Relaxed structures from a DFT study of an adatom of Hf on free-standing monolayer 1T-HfS2

They can include metastable forms and reference structures, such as a clean host or a free molecule. Learned potentials proposed many of the starting structures, and made any amorphous part.

A slab (Hf37S72, charge -1, net moment 1 μB), relaxed in r2SCAN+rVV10:
109
Lattice="21.7999 0 0 -10.8999 18.8793 0 0 0 19" pbc="T T F"
S 10.885 16.787 7.536
S 1.81 1.048 7.644
S 9.074 1.047 7.618
S 12.716 1.044 7.601
S 16.351 1.047 7.588
S 20.009 1.04 7.608
S 5.441 1.053 7.624
S 7.255 4.197 7.632
S 10.893 4.199 7.609
S 14.537 4.198 7.598
S 18.188 4.19 7.618
S -1.805 7.34 7.644
S 16.361 7.348 7.616
S 9.075 7.35 7.629
S 12.713 7.35 7.612
S -3.629 10.494 7.639
S 10.891 10.494 7.617
S 14.532 10.506 7.629
S -5.461 13.643 7.649
S -1.818 13.631 7.642
S 1.825 13.628 7.648
S 9.079 13.646 7.641
S 12.707 13.647 7.63
S -7.278 16.788 7.637
S -3.647 16.777 7.635
S 0.001 16.77 7.623
S 3.648 16.767 7.622
S 7.287 16.763 7.612
S 0.005 4.185 7.653
S 3.624 4.192 7.653
S 1.815 7.34 7.659
S 5.441 7.348 7.65
S 0.005 10.487 7.652
S 3.635 10.493 7.66
S 7.264 10.501 7.651
S 5.461 13.637 7.654
Hf 3.623 0.005 9.048
Hf 10.904 0 9.041
Hf 9.082 3.143 9.05
Hf 12.726 3.142 9.029
Hf 16.369 3.13 9.033
Hf 10.903 6.298 9.046
Hf 14.536 6.29 9.035
Hf 10.889 12.597 9.037
Hf 12.66 15.767 9.035
Hf 3.658 18.872 9.037
Hf 7.292 18.864 8.999
Hf 1.803 3.109 9.089
Hf 5.439 3.139 9.078
Hf 19.988 3.095 9.072
Hf -0.003 6.273 9.096
Hf 3.63 6.283 9.092
Hf 7.267 6.294 9.068
Hf 18.169 6.277 9.064
Hf -1.819 9.435 9.082
Hf 1.821 9.439 9.094
Hf 5.458 9.449 9.092
Hf 16.341 9.441 9.064
Hf 9.085 9.456 9.073
Hf 12.714 9.457 9.058
Hf -3.643 12.592 9.08
Hf 0.004 12.591 9.084
Hf 3.652 12.6 9.1
Hf 7.296 12.619 9.087
Hf 14.51 12.606 9.086
Hf -5.477 15.741 9.089
Hf -1.821 15.74 9.069
Hf 1.833 15.74 9.07
Hf 5.499 15.756 9.073
Hf 9.163 15.775 9.101
Hf 10.905 18.793 9.088
Hf -3.648 18.875 9.066
S -0.004 2.057 10.536
S 3.641 2.095 10.527
S 7.273 2.097 10.503
S 10.908 2.099 10.48
S 14.536 2.098 10.471
S 18.148 2.1 10.492
S -1.826 5.228 10.51
S 1.816 5.233 10.528
S 5.457 5.242 10.518
S 9.092 5.242 10.493
S 12.721 5.24 10.476
S 16.343 5.239 10.48
S -3.641 8.385 10.503
S -0.005 8.389 10.524
S 3.637 8.39 10.528
S 7.274 8.388 10.516
S 10.906 8.388 10.497
S 14.533 8.382 10.489
S -5.457 11.537 10.51
S -1.821 11.539 10.516
S 1.817 11.542 10.526
S 5.462 11.545 10.528
S 9.093 11.532 10.523
S 12.719 11.521 10.508
S -7.301 14.703 10.521
S -3.636 14.689 10.513
S 0.002 14.693 10.508
S 3.645 14.701 10.514
S 7.3 14.708 10.539
S -5.436 17.835 10.514
S -1.808 17.836 10.496
S 1.82 17.841 10.486
S 5.442 17.848 10.495
S 10.927 14.556 10.628
S -8.968 17.873 10.633
S 8.95 17.915 10.601
Hf 10.874 16.791 11.464

A slab (Hf37S72, charge -1, net moment 3 μB), relaxed in r2SCAN+rVV10:
109
Lattice="21.7999 0 0 -10.8999 18.8793 0 0 0 19" pbc="T T F"
S 10.902 16.781 7.537
S 5.465 1.056 7.644
S 16.339 1.056 7.641
S 10.902 10.474 7.642
S 1.815 1.036 7.662
S 9.085 1.049 7.664
S 12.718 1.05 7.662
S 19.99 1.037 7.66
S 0.002 4.184 7.674
S 3.628 4.19 7.663
S 7.27 4.195 7.664
S 10.902 4.195 7.66
S 14.535 4.196 7.663
S 18.175 4.191 7.662
S -1.809 7.339 7.673
S 1.811 7.338 7.67
S 5.448 7.343 7.66
S 9.086 7.341 7.662
S 12.719 7.341 7.664
S 16.355 7.344 7.661
S -3.632 10.496 7.674
S 0.001 10.488 7.656
S 3.634 10.495 7.67
S 7.27 10.496 7.66
S 14.534 10.497 7.664
S -5.458 13.641 7.678
S -1.822 13.631 7.672
S 1.824 13.631 7.67
S 5.461 13.64 7.671
S 9.094 13.644 7.659
S 12.711 13.645 7.663
S -7.278 16.783 7.664
S -3.64 16.778 7.665
S 0.001 16.777 7.661
S 3.642 16.778 7.659
S 7.282 16.783 7.658
Hf 3.672 0.021 9.045
Hf 18.13 0.022 9.041
Hf 10.902 12.544 9.043
Hf 1.814 3.133 9.11
Hf 9.088 3.148 9.105
Hf 12.718 3.148 9.105
Hf 19.985 3.134 9.108
Hf 5.451 3.158 9.104
Hf 16.352 3.158 9.103
Hf -3.629 6.297 9.104
Hf 0 6.289 9.113
Hf 3.63 6.298 9.101
Hf 7.266 6.296 9.098
Hf 10.903 6.291 9.105
Hf 14.539 6.295 9.1
Hf -5.443 9.44 9.105
Hf -1.814 9.44 9.11
Hf 1.814 9.442 9.107
Hf 5.446 9.441 9.099
Hf 9.076 9.435 9.102
Hf 12.728 9.434 9.105
Hf -3.636 12.587 9.116
Hf 0.001 12.582 9.108
Hf 3.638 12.588 9.109
Hf 7.279 12.595 9.105
Hf 14.524 12.594 9.111
Hf -5.463 15.736 9.112
Hf -1.813 15.726 9.104
Hf 1.817 15.728 9.1
Hf 5.464 15.738 9.105
Hf 9.136 15.761 9.058
Hf 12.662 15.763 9.063
Hf 10.901 18.818 9.06
Hf -3.622 18.872 9.106
Hf 0.003 18.876 9.099
Hf 3.626 18.874 9.102
S 0.001 2.047 10.543
S 3.647 2.097 10.535
S 7.268 2.098 10.543
S 10.901 2.094 10.542
S 14.535 2.097 10.543
S 18.155 2.095 10.534
S -1.817 5.232 10.548
S 1.82 5.233 10.545
S 5.452 5.247 10.539
S 9.082 5.245 10.541
S 12.72 5.245 10.543
S 16.349 5.245 10.541
S 0.001 8.386 10.547
S 7.266 8.388 10.538
S 10.901 8.391 10.544
S 14.535 8.388 10.542
S -1.819 11.539 10.548
S 1.822 11.539 10.547
S 5.461 11.541 10.543
S 9.09 11.527 10.533
S 12.71 11.527 10.536
S -7.31 14.709 10.546
S -3.641 14.691 10.549
S 3.644 14.69 10.544
S 7.311 14.708 10.54
S -5.443 17.842 10.536
S -1.812 17.831 10.541
S 1.816 17.83 10.539
S 5.446 17.841 10.533
S -3.633 8.389 10.556
S 3.636 8.39 10.551
S -5.459 11.541 10.551
S 10.899 14.541 10.641
S 0.002 14.685 10.553
S -8.958 17.903 10.642
S 8.962 17.899 10.638
Hf 10.902 16.781 11.463

A slab (Hf37S72, charge -1, net moment 1 μB), relaxed in HSE06:
109
Lattice="21.8967 0 0 -10.9484 18.9631 0 0 0 19" pbc="T T F"
S 10.93 16.864 7.535
S 12.772 1.049 7.605
S 20.101 1.047 7.608
S 1.813 1.054 7.643
S 5.461 1.057 7.628
S 9.114 1.052 7.621
S 16.427 1.05 7.593
S 7.286 4.217 7.636
S 10.941 4.218 7.614
S 14.601 4.217 7.604
S 18.268 4.21 7.623
S 9.114 7.384 7.636
S 12.769 7.383 7.619
S 16.433 7.381 7.624
S -3.646 10.54 7.645
S 10.938 10.544 7.626
S 14.596 10.552 7.634
S -1.826 13.691 7.646
S 9.116 13.707 7.643
S 12.763 13.71 7.634
S 0 16.844 7.626
S 3.663 16.84 7.625
S 7.318 16.833 7.61
S -7.315 16.859 7.637
S -3.664 16.85 7.636
S 0.005 4.206 7.657
S 3.638 4.212 7.657
S -1.814 7.373 7.651
S 1.822 7.373 7.666
S 5.464 7.381 7.657
S 0.004 10.533 7.658
S 3.65 10.54 7.667
S 7.295 10.547 7.657
S -5.487 13.703 7.652
S 1.833 13.687 7.653
S 5.483 13.696 7.659
Hf 3.619 -0.001 9.038
Hf 10.953 0 9.04
Hf 16.445 3.138 9.033
Hf 12.783 3.155 9.03
Hf 10.951 6.326 9.049
Hf 14.6 6.318 9.038
Hf 10.933 12.671 9.034
Hf 12.702 15.845 9.044
Hf 7.345 18.936 8.992
Hf 3.68 18.955 9.034
Hf 1.808 3.118 9.087
Hf 20.078 3.102 9.069
Hf 5.46 3.151 9.075
Hf 9.121 3.157 9.05
Hf -0.004 6.3 9.1
Hf 3.643 6.311 9.093
Hf 7.297 6.322 9.07
Hf 18.25 6.303 9.068
Hf -1.828 9.477 9.085
Hf 1.827 9.481 9.097
Hf 5.48 9.493 9.094
Hf 9.125 9.5 9.075
Hf 12.768 9.502 9.059
Hf 16.413 9.484 9.066
Hf -3.661 12.649 9.081
Hf 0.003 12.647 9.086
Hf 3.667 12.657 9.103
Hf 7.329 12.679 9.088
Hf 14.57 12.665 9.085
Hf -5.507 15.814 9.085
Hf -1.831 15.809 9.067
Hf 1.842 15.809 9.07
Hf 5.529 15.827 9.07
Hf 9.215 15.852 9.114
Hf 10.952 18.86 9.106
Hf -3.668 18.958 9.061
S -0.006 2.069 10.534
S 3.654 2.101 10.519
S 7.303 2.105 10.496
S 10.955 2.108 10.475
S 14.601 2.106 10.467
S 18.23 2.106 10.485
S -1.836 5.25 10.507
S 1.823 5.255 10.525
S 5.48 5.264 10.514
S 9.131 5.264 10.491
S 12.776 5.262 10.474
S 16.414 5.26 10.478
S -3.659 8.423 10.502
S -0.006 8.426 10.524
S 3.652 8.427 10.527
S 7.306 8.425 10.514
S 10.953 8.426 10.495
S 14.595 8.419 10.487
S -5.483 11.589 10.506
S -1.83 11.591 10.514
S 1.823 11.594 10.525
S 5.485 11.596 10.526
S 9.133 11.587 10.519
S 12.773 11.575 10.502
S -7.333 14.769 10.516
S -3.654 14.756 10.507
S 0 14.76 10.504
S 3.66 14.768 10.51
S 7.329 14.773 10.538
S -5.464 17.916 10.504
S -1.819 17.916 10.489
S 1.827 17.921 10.48
S 5.468 17.927 10.486
S 10.976 14.626 10.629
S -9.008 17.948 10.631
S 8.99 17.991 10.597
Hf 10.921 16.869 11.465

A slab (Hf37S72, charge -2), relaxed in r2SCAN+rVV10:
109
Lattice="21.7999 0 0 -10.8999 18.8793 0 0 0 19" pbc="T T F"
S 10.9 16.782 7.54
S 1.797 1.049 7.614
S 5.44 1.043 7.595
S 9.079 1.04 7.602
S 12.722 1.04 7.604
S 16.36 1.043 7.598
S 20.003 1.049 7.615
S 3.614 4.192 7.629
S 7.257 4.196 7.601
S 10.901 4.196 7.593
S 14.544 4.196 7.605
S 18.186 4.192 7.632
S 5.435 7.351 7.627
S 9.078 7.351 7.602
S 12.723 7.351 7.603
S 16.365 7.351 7.63
S 7.26 10.508 7.63
S 10.9 10.502 7.596
S 14.541 10.507 7.63
S 9.073 13.653 7.613
S 12.727 13.653 7.613
S -7.276 16.765 7.613
S -3.645 16.766 7.63
S 0.001 16.764 7.629
S 3.646 16.767 7.632
S 7.277 16.764 7.614
S 0 4.189 7.654
S -1.808 7.343 7.659
S 1.808 7.343 7.658
S -3.628 10.495 7.659
S 0 10.489 7.666
S 3.629 10.496 7.658
S -5.455 13.638 7.653
S -1.82 13.628 7.658
S 1.821 13.628 7.659
S 5.456 13.639 7.655
Hf 10.9 0 9.039
Hf 5.424 3.118 9.041
Hf 9.074 3.141 9.022
Hf 12.726 3.142 9.024
Hf 16.376 3.118 9.044
Hf 7.267 6.294 9.037
Hf 10.9 6.305 9.022
Hf 14.534 6.294 9.04
Hf 9.096 9.478 9.042
Hf 12.704 9.478 9.042
Hf 10.9 12.65 9.024
Hf -7.319 18.848 9.023
Hf 7.32 18.849 9.024
Hf -3.671 18.871 9.041
Hf 3.671 18.871 9.045
Hf 1.806 3.086 9.079
Hf 19.995 3.086 9.081
Hf 0.001 6.266 9.104
Hf 3.633 6.275 9.079
Hf 18.168 6.275 9.081
Hf -1.822 9.436 9.101
Hf 1.823 9.436 9.1
Hf 5.466 9.45 9.079
Hf 16.334 9.45 9.08
Hf -3.656 12.6 9.103
Hf 0 12.593 9.101
Hf 3.657 12.6 9.104
Hf 7.314 12.626 9.08
Hf 14.487 12.626 9.079
Hf -1.833 15.742 9.08
Hf 1.833 15.742 9.081
Hf -5.507 15.753 9.079
Hf 5.508 15.754 9.081
Hf 9.166 15.78 9.099
Hf 12.635 15.78 9.099
Hf 10.9 18.784 9.098
S 0.001 2.065 10.541
S 3.649 2.1 10.507
S 7.267 2.098 10.476
S 10.9 2.104 10.469
S 14.533 2.098 10.479
S 18.152 2.099 10.509
S -1.823 5.229 10.523
S 1.824 5.229 10.521
S 5.462 5.238 10.488
S 9.089 5.242 10.468
S 12.711 5.242 10.469
S 16.339 5.238 10.492
S -3.643 8.385 10.521
S 0.001 8.387 10.535
S 3.644 8.385 10.519
S 7.278 8.384 10.489
S 10.9 8.391 10.476
S 14.522 8.385 10.491
S -5.466 11.54 10.521
S -1.82 11.54 10.534
S 1.821 11.539 10.535
S 5.467 11.539 10.522
S 9.089 11.524 10.508
S 12.711 11.525 10.508
S -7.294 14.7 10.54
S -3.643 14.697 10.521
S 0 14.696 10.521
S 3.643 14.697 10.523
S 7.295 14.7 10.541
S -5.441 17.843 10.507
S -1.817 17.844 10.49
S 1.817 17.844 10.492
S 5.442 17.843 10.509
S 10.9 14.551 10.617
S -8.966 17.898 10.616
S 8.967 17.898 10.617
Hf 10.901 16.783 11.46

A slab (Hf37S72, charge -2, net moment 2 μB), relaxed in r2SCAN+rVV10:
109
Lattice="21.7999 0 0 -10.8999 18.8793 0 0 0 19" pbc="T T F"
S 10.891 16.788 7.542
S 12.712 1.048 7.595
S 20.006 1.047 7.593
S 1.806 1.052 7.626
S 5.442 1.055 7.611
S 9.074 1.051 7.611
S 16.348 1.051 7.573
S 0.004 4.188 7.641
S 3.624 4.194 7.636
S 7.256 4.2 7.627
S 10.89 4.202 7.602
S 14.532 4.201 7.595
S 18.184 4.194 7.605
S -1.806 7.34 7.632
S 1.813 7.34 7.65
S 5.442 7.347 7.639
S 16.357 7.348 7.61
S 9.075 7.35 7.627
S 12.71 7.35 7.611
S -3.631 10.494 7.629
S 0.005 10.487 7.629
S 3.634 10.494 7.65
S 7.264 10.498 7.636
S 10.891 10.494 7.611
S 14.531 10.501 7.614
S -5.46 13.641 7.634
S -1.819 13.632 7.629
S 1.825 13.628 7.632
S 5.459 13.637 7.641
S 9.077 13.644 7.626
S 12.708 13.641 7.615
S -7.276 16.787 7.615
S -3.645 16.779 7.614
S -0.001 16.773 7.61
S 3.644 16.768 7.604
S 7.281 16.764 7.593
Hf 3.625 0.012 9.03
Hf 10.903 0.001 9.036
Hf 12.72 3.145 9.03
Hf 16.367 3.131 9.025
Hf 14.535 6.291 9.036
Hf 10.886 12.589 9.03
Hf 12.688 15.75 9.014
Hf 3.656 18.873 9.025
Hf 7.291 18.866 8.987
Hf 1.808 3.116 9.076
Hf 5.439 3.143 9.069
Hf 9.081 3.145 9.051
Hf 19.986 3.101 9.059
Hf -0.002 6.276 9.087
Hf 3.63 6.288 9.085
Hf 7.264 6.295 9.07
Hf 10.901 6.297 9.051
Hf 18.169 6.284 9.059
Hf -1.816 9.437 9.072
Hf 1.82 9.439 9.084
Hf 5.453 9.446 9.085
Hf 16.345 9.439 9.058
Hf 9.082 9.452 9.07
Hf 12.713 9.453 9.056
Hf -3.638 12.59 9.064
Hf 0.004 12.588 9.071
Hf 3.649 12.597 9.087
Hf 7.29 12.611 9.075
Hf 14.517 12.596 9.074
Hf -5.466 15.743 9.074
Hf -1.817 15.739 9.058
Hf 1.827 15.736 9.058
Hf 5.492 15.755 9.059
Hf 9.148 15.77 9.081
Hf 10.9 18.807 9.08
Hf -3.646 18.876 9.056
S -0.005 2.06 10.529
S 3.639 2.09 10.516
S 7.27 2.095 10.505
S 10.908 2.097 10.48
S 14.538 2.096 10.469
S 18.147 2.099 10.482
S -1.826 5.226 10.502
S 1.815 5.231 10.524
S 5.456 5.24 10.513
S 9.088 5.242 10.499
S 12.722 5.239 10.48
S 16.345 5.238 10.477
S -3.638 8.386 10.506
S -0.003 8.387 10.516
S 3.635 8.391 10.532
S 7.274 8.389 10.514
S 10.904 8.39 10.505
S 14.534 8.383 10.487
S -5.455 11.538 10.502
S -1.82 11.54 10.509
S 1.819 11.543 10.516
S 5.462 11.547 10.524
S 9.094 11.537 10.516
S 12.718 11.525 10.501
S -7.294 14.7 10.511
S -3.636 14.689 10.502
S 0.002 14.692 10.506
S 3.645 14.702 10.502
S 7.297 14.708 10.529
S -5.438 17.837 10.5
S -1.809 17.836 10.487
S 1.821 17.84 10.477
S 5.44 17.848 10.482
S 10.931 14.571 10.606
S -8.969 17.861 10.606
S 8.943 17.912 10.584
Hf 10.866 16.802 11.458

A slab (Hf37S72, charge -2), relaxed in HSE06:
109
Lattice="21.8967 0 0 -10.9484 18.9631 0 0 0 19" pbc="T T F"
S 10.948 16.856 7.539
S 5.458 1.044 7.597
S 9.119 1.044 7.6
S 12.779 1.044 7.6
S 16.44 1.044 7.597
S 1.801 1.053 7.608
S 20.096 1.053 7.608
S 0 4.207 7.648
S 3.629 4.21 7.624
S 7.288 4.214 7.6
S 10.949 4.214 7.59
S 14.609 4.214 7.6
S 18.268 4.21 7.624
S -1.817 7.374 7.65
S 1.817 7.374 7.649
S 5.46 7.383 7.623
S 9.118 7.384 7.6
S 12.779 7.384 7.6
S 16.438 7.383 7.624
S -3.645 10.542 7.65
S 3.646 10.542 7.649
S 7.292 10.555 7.624
S 10.949 10.554 7.597
S 14.605 10.555 7.625
S -5.48 13.699 7.648
S -1.829 13.688 7.65
S 1.829 13.688 7.649
S 5.481 13.699 7.648
S 9.112 13.716 7.608
S 12.786 13.716 7.608
S -7.31 16.835 7.608
S -3.663 16.84 7.624
S 0 16.839 7.623
S 3.663 16.84 7.624
S 7.311 16.835 7.607
S 0 10.535 7.655
Hf 10.948 -0.001 9.031
Hf 5.443 3.126 9.032
Hf 16.454 3.126 9.032
Hf 9.113 3.154 9.015
Hf 12.784 3.154 9.015
Hf 7.298 6.321 9.031
Hf 10.949 6.334 9.015
Hf 14.599 6.322 9.031
Hf 9.138 9.525 9.033
Hf 12.759 9.526 9.032
Hf 10.948 12.735 9.015
Hf -7.379 18.916 9.015
Hf 7.379 18.917 9.015
Hf -3.694 18.953 9.032
Hf 3.695 18.953 9.032
Hf 1.812 3.093 9.069
Hf 20.085 3.093 9.069
Hf 0 6.292 9.092
Hf 3.648 6.301 9.069
Hf 18.249 6.301 9.07
Hf -1.831 9.478 9.086
Hf 1.831 9.478 9.086
Hf 5.491 9.492 9.069
Hf 16.406 9.493 9.07
Hf 0 12.649 9.086
Hf -3.675 12.656 9.092
Hf 3.675 12.657 9.091
Hf 7.351 12.686 9.07
Hf 14.546 12.687 9.07
Hf -5.539 15.825 9.07
Hf -1.843 15.811 9.069
Hf 1.843 15.811 9.07
Hf 5.539 15.825 9.069
Hf 9.219 15.857 9.11
Hf 12.678 15.858 9.11
Hf 10.948 18.853 9.11
S 0 2.079 10.533
S 3.661 2.106 10.493
S 7.298 2.106 10.464
S 10.949 2.113 10.457
S 14.599 2.106 10.464
S 18.236 2.106 10.494
S -1.831 5.253 10.506
S 1.831 5.253 10.505
S 5.486 5.259 10.476
S 9.129 5.264 10.457
S 12.768 5.264 10.457
S 16.411 5.259 10.476
S -3.659 8.422 10.504
S 0 8.425 10.516
S 3.659 8.422 10.504
S 7.312 8.422 10.476
S 10.949 8.429 10.464
S 14.585 8.422 10.476
S -5.49 11.59 10.506
S -1.827 11.59 10.517
S 1.828 11.59 10.516
S 5.49 11.59 10.505
S 9.13 11.578 10.494
S 12.767 11.578 10.494
S -7.323 14.763 10.534
S -3.658 14.762 10.506
S 0 14.76 10.504
S 3.659 14.762 10.505
S 7.323 14.763 10.533
S -5.469 17.92 10.494
S -1.826 17.923 10.476
S 1.826 17.923 10.476
S 5.469 17.92 10.493
S 10.948 14.62 10.614
S -9.012 17.974 10.613
S 9.012 17.973 10.614
Hf 10.949 16.856 11.461

A slab (Hf37S72, charge +2, net moment 2 μB), relaxed in HSE06:
109
Lattice="21.8967 0 0 -10.9484 18.9631 0 0 0 19" pbc="T T F"
S 0.013 4.195 7.531
S 3.692 4.225 7.529
S 1.829 7.366 7.538
S -0.006 10.531 7.532
S 3.659 10.53 7.532
S 9.144 13.649 7.546
S -1.836 13.698 7.543
S 1.825 13.697 7.526
S 5.489 13.692 7.542
S 7.336 16.838 7.529
S -0.006 16.865 7.542
S 3.659 16.867 7.544
S 1.813 1.047 7.573
S 20.101 1.046 7.573
S 5.467 1.057 7.576
S 9.119 1.065 7.57
S 12.77 1.076 7.574
S 16.416 1.101 7.556
S 7.31 4.218 7.578
S 10.954 4.225 7.6
S 14.563 4.244 7.574
S 18.221 4.203 7.577
S -1.832 7.36 7.557
S 5.492 7.372 7.557
S 9.137 7.375 7.598
S 12.774 7.374 7.613
S 16.405 7.368 7.596
S -3.661 10.533 7.559
S 7.317 10.528 7.568
S 10.955 10.532 7.601
S 14.587 10.534 7.595
S -5.487 13.702 7.574
S 12.765 13.697 7.602
S -7.317 16.863 7.589
S -3.664 16.86 7.563
S 10.949 16.867 7.591
Hf 7.224 18.918 8.816
Hf -1.817 3.222 8.879
Hf 1.934 3.205 8.906
Hf 9.15 15.668 8.918
Hf 3.668 0.005 9.011
Hf 5.514 3.16 9.017
Hf 9.118 3.164 9.016
Hf 16.292 3.247 8.957
Hf 7.305 6.326 9.02
Hf -3.65 6.361 9.006
Hf 0.022 6.352 8.982
Hf 3.669 6.353 8.993
Hf -5.47 9.501 9.005
Hf -1.822 9.496 8.972
Hf 1.827 9.493 8.957
Hf 5.478 9.477 8.981
Hf 9.122 9.472 9.035
Hf 12.771 9.484 9.04
Hf -7.285 12.646 9.017
Hf -3.647 12.649 8.99
Hf -0.007 12.644 8.96
Hf 3.637 12.63 8.954
Hf 7.278 12.605 9.011
Hf 10.976 12.602 9.048
Hf -9.11 15.792 9.024
Hf -5.472 15.804 9.009
Hf -1.831 15.799 8.979
Hf 1.807 15.792 8.954
Hf 5.445 15.762 8.982
Hf 3.601 18.947 8.993
Hf -10.919 18.952 9.003
Hf -3.647 18.955 8.996
Hf -0.02 18.955 8.982
Hf 12.719 3.16 9.052
Hf 10.937 6.327 9.054
Hf 14.573 6.372 9.066
S 3.64 2.132 10.426
S 7.3 2.099 10.448
S 14.612 2.104 10.431
S -1.814 5.233 10.406
S 16.434 5.248 10.448
S 1.837 5.265 10.394
S 5.466 5.273 10.434
S -3.634 8.43 10.435
S 0.006 8.427 10.406
S 3.641 8.44 10.412
S 7.283 8.433 10.446
S -5.461 11.594 10.442
S -1.815 11.587 10.409
S 1.824 11.59 10.393
S 5.454 11.589 10.418
S 0.007 14.747 10.4
S 3.647 14.748 10.401
S 7.304 14.749 10.398
S -3.643 14.75 10.427
S 10.919 14.76 10.447
S -5.477 17.916 10.443
S -1.822 17.902 10.423
S 1.826 17.898 10.417
S 5.508 17.925 10.376
S 10.938 2.087 10.456
S 18.239 2.086 10.513
S 0.087 2.216 10.508
S 9.114 5.262 10.463
S 12.772 5.264 10.478
S 10.947 8.434 10.476
S 14.612 8.444 10.478
S 9.112 11.593 10.454
S 12.784 11.594 10.475
S -7.299 14.757 10.455
S 9.051 17.833 10.509
S -9.145 17.93 10.467
Hf 20.149 1.037 11.474

A slab (Hf37S72, charge +1, net moment 1 μB), relaxed in HSE06:
109
Lattice="21.8967 0 0 -10.9484 18.9631 0 0 0 19" pbc="T T F"
S 20.053 1.065 7.531
S 1.82 1.101 7.606
S 5.471 1.071 7.614
S 9.129 1.06 7.609
S 12.785 1.05 7.618
S 16.436 1.058 7.625
S 7.289 4.232 7.643
S 10.936 4.225 7.616
S 14.577 4.227 7.591
S 18.251 4.201 7.626
S 3.665 4.251 7.638
S 12.758 7.38 7.616
S 16.432 7.367 7.619
S -3.634 10.521 7.629
S 10.928 10.535 7.644
S 14.596 10.528 7.61
S -5.469 13.687 7.599
S -1.809 13.687 7.627
S 9.1 13.665 7.638
S 12.757 13.69 7.615
S 10.905 16.837 7.606
S -7.309 16.862 7.602
S -3.639 16.857 7.599
S 0.02 16.851 7.628
S -0.008 4.198 7.672
S -1.817 7.354 7.659
S 1.824 7.366 7.692
S 5.464 7.384 7.684
S 9.105 7.386 7.657
S 0.006 10.525 7.664
S 3.651 10.535 7.691
S 7.286 10.54 7.684
S 1.837 13.696 7.663
S 5.482 13.701 7.692
S 3.671 16.86 7.658
S 7.31 16.872 7.672
Hf -10.904 18.938 8.865
Hf 7.32 -0.001 9.028
Hf 10.961 0.002 9.047
Hf 1.9 3.243 9.016
Hf 9.135 3.164 9.049
Hf 12.765 3.162 9.044
Hf 16.382 3.185 8.995
Hf 14.593 6.328 9.044
Hf -5.469 9.47 9.048
Hf 12.776 9.471 9.049
Hf -7.287 12.625 9.029
Hf -3.642 12.635 9.047
Hf 9.09 15.696 9.016
Hf -9.098 15.773 9.049
Hf -5.458 15.794 9.013
Hf -1.815 15.801 9.047
Hf -7.26 18.956 9.049
Hf 14.615 0.021 9.069
Hf 18.297 0.057 9.058
Hf 20.048 3.089 9.059
Hf 5.508 3.159 9.087
Hf -0.025 6.307 9.1
Hf 7.307 6.323 9.106
Hf 10.949 6.321 9.065
Hf 18.238 6.296 9.069
Hf 3.661 6.36 9.13
Hf -1.831 9.472 9.09
Hf 1.81 9.485 9.107
Hf 5.47 9.484 9.123
Hf 9.127 9.474 9.106
Hf 0 12.643 9.084
Hf 7.271 12.613 9.13
Hf 10.967 12.614 9.088
Hf 3.64 12.654 9.107
Hf 1.83 15.814 9.089
Hf 5.474 15.832 9.1
S -9.165 17.934 10.425
S 3.652 2.1 10.476
S 7.31 2.091 10.49
S 10.945 2.107 10.482
S 14.576 2.127 10.481
S -1.844 5.209 10.523
S 1.819 5.235 10.535
S 5.478 5.255 10.532
S 9.134 5.257 10.507
S 12.775 5.267 10.481
S 16.394 5.277 10.482
S -3.664 8.416 10.5
S -0.014 8.413 10.534
S 7.304 8.426 10.543
S 10.964 8.425 10.507
S 14.596 8.431 10.482
S -5.478 11.591 10.474
S -1.837 11.591 10.505
S 1.815 11.595 10.536
S 9.137 11.592 10.532
S 12.793 11.588 10.491
S -7.293 14.755 10.465
S -3.658 14.755 10.468
S -0.008 14.759 10.505
S 3.655 14.77 10.534
S 7.325 14.771 10.535
S 10.956 14.752 10.476
S -5.475 17.903 10.465
S -1.829 17.913 10.473
S 1.828 17.929 10.499
S 5.516 17.957 10.522
S 0.09 2.07 10.596
S 18.059 2.215 10.622
S 3.641 8.431 10.562
S 5.467 11.595 10.562
S 9.201 17.852 10.596
Hf 19.996 1.099 11.469
